DFT results

DFT (r2SCAN) predicts that a (01-12)-oriented Mg3V2O8 surface in R-3m, no. 166 has a surface energy of 1.23 J/m². DFT (r2SCAN) gives a (001)-oriented Be2PdSe3 surface in P4_2/mmc, no. 131 a surface energy of 0.82 J/m². DFT (r2SCAN) gives the (130) surface of Ti3SnO in Cmcm a surface energy of 1.16 J/m². DFT (r2SCAN) predicts that the (10-13) surface of Sc3HfTe4 in P-3m1 has a surface energy of 0.60 J/m². r2SCAN+rVV10 gives the (01-1) surface of LiLa3Y3Al3Se14 in P1 a surface energy of 0.77 J/m². DFT (r2SCAN) gives a (10-13)-oriented Ca3Mg6Ge2Si3 surface in P6_3/m, no. 176 (remark: may be polar) a surface energy of 0.96 J/m². DFT (r2SCAN) predicts that the (001) surface of Sr2TeF2 in I4/mmm has a surface energy of 0.66 J/m². DFT-PBEsol gives a (11-21)-oriented VCoB surface in P-62m, no. 189 a surface energy of 3.19 J/m². r2SCAN+rVV10 gives a (101)-oriented BiInTe surface in Pnma, no. 62 a surface energy of 0.51 J/m². DFT (r2SCAN) gives a (110)-oriented ZnBe31O32 surface in P-43m, no. 215 a surface energy of 1.58 J/m². DFT (r2SCAN) predicts that a (011)-oriented TiGe3O8 surface in Immm, no. 71 has a surface energy of 1.07 J/m². DFT (r2SCAN) gives a (001)-oriented Sc2PS surface in P4/mmm, no. 123 a surface energy of 0.77 J/m². r2SCAN+D4 predicts that a (20-21)-oriented TiSe surface in P-6m2, no. 187 has a surface energy of 1.50 J/m². DFT-PBEsol gives a (001)-oriented Sc3As2S surface in Immm, no. 71 a surface energy of 0.73 J/m². DFT (r2SCAN) predicts that a (11-23)-oriented Be2BN surface in R-3m, no. 166 has a surface energy of 1.37 J/m². r2SCAN+rVV10 gives a (010)-oriented BPH4 surface in P2_12_12_1, no. 19 a surface energy of 0.09 J/m².